DFT results

- Ti₂V₃Ni (space group #166): r2SCAN+rVV10 calculated band gap 0.0 eV
- Li2ZnGeTe2Se2 (space group P1): DFT (r2SCAN) (remark: without LO-TO splitting) top zone-centre optical mode 357 cm^-1
- Be2SnGeSb2As2 (space group C2): PET-OMAD-S (machine-learned potential) Voigt–Reuss–Hill shear modulus 34.42 GPa, polycrystalline Young's modulus (Hill) 86.25 GPa, isotropic Poisson ratio (VRH) 0.253, speed of sound (longitudinal, polycrystalline) 4.417 km/s, vt (polycrystal) 2.540 km/s, elastic Debye temperature θD 293.4 K
- Mg₃VO₄ (space group #13): hybrid DFT (HSE06) lattice parameter a 5.194 Å, cell length b 5.984 Å, cell length c 5.152 Å, calculated density 4.129 g/cc, mean distance to the closest neighbouring atom 2.089 Å, conventional-cell β 109.3 °
- La₅C (space group #166): HSE06+D3(BJ) density of states N(E) averaged over approximately EF ± 0.2 eV 0.779 states/eV per atom
- BaCaAg₂P₂ (space group #164): HISS+SOC atomic volume 23 Å^3/atom
- TaMoAs₂ (space group #44): optPBE-vdW density of states N(E) averaged over approximately EF ± 0.2 eV 0.381 states/eV per atom, Fermi velocity averaged over the Fermi surface 4.432 10⁵ m/s
- ZnSiAs₂ (space group #160): HSE12 lowest zone-center optical phonon frequency (negative if imaginary) 67.75 cm^-1